Calculated properties

Formula; Symmetry; Method; Remark; Mean electron effective mass [electron masses]
AlIn5P3As3; Cm; PW91; doubtful: the gap is so narrow that the bands may be inverted; 0.03
rhombohedral K2B2ZrO6; R-3m, no. 166; DFT-r2SCAN; -; 1.11